First-principles data

LaPdZnGe2 (space group I-4m2), (100) surface, 4.2 Å film
functional: DFT (PBEsol)
remark: doubtful
work function: 4.1 eV

Fe₆CoPt (space group Pmmm), Al-for-Co substitution (AlCo), 1/4 substitution
functional: DFT (PBEsol)
remark: doubtful
net spin moment of the cell: 69.34 μB

Cu2MoSe4 (space group I-42m), sheet, 4 layers
functional: r²SCAN+rVV10
ionization potential: 5.5 eV

In₅GaN₆ (space group Cm), O-for-N substitution (ON) (site 6 of 6), dopant: O, 16.7%
functional: DFT-LDA
calculated gap between filled and empty levels: 0.000 eV

RuCo₃Cu₂ (space group Amm2), neutral Cu vacancy (VCu) (next to 6 Co and 6 Cu), 36-atom supercell, elemental reference states
functional: SevenNet-l3i5 (machine-learned potential)
defect formation energy: 1.5 eV

Ba₃W₂O₉ (space group R-3m)
functional: DFT (PBEsol)
calculated widest gap near the Fermi level: 2.764 eV
calculated gap between filled and empty levels: 2.764 eV

RbNiInCl6 (space group P312), neutral Rb interstitial, 27-atom cell
functional: RS-DDH
calculated widest gap near the Fermi level: 4.361 eV
calculated gap between filled and empty levels: 0.156 eV
net spin moment of the cell: 5 μB
largest spin moment on one atom: 1.492 μB

BaMgBiH (space group P4/nmm), (100) slab, 9.4 Å thick film
functional: MS-B86bl
remark: doubtful: it includes the strain energy of another functional's geometry
surface energy: 0.5 J/m²

Ag2HgGeSe2Te2 (space group Fmm2), (110) surface, 6.1 Å film
functional: GAM
remark: doubtful: it includes the strain energy of another functional's geometry
surface energy: 0.3 J/m²

PbSn₂HgTe₄ (space group Pmmm), Au-for-Sn substitution (AuSn), 1/8 substitution
functional: r2SCAN meta-GGA
density of states within about 0.4 eV of the Fermi level: 0.309 states/eV per atom

ScBi2SeS3Cl (space group Cm)
functional: r2SCAN meta-GGA
remark: doubtful: it includes the strain energy of another functional's geometry
energy of mixing from ScBi2S4Cl and ScBi2Se4Cl in the C2/m structure: -3.154 meV/atom

NbSe₂ICl (space group P-1), neutral Cl vacancy (VCl), simulation box of 30 atoms
functional: r²SCAN+D3(BJ)
mean outward shift of the defect site's first shell of neighbours: 0.180 Å
largest shift of a host atom: 0.305 Å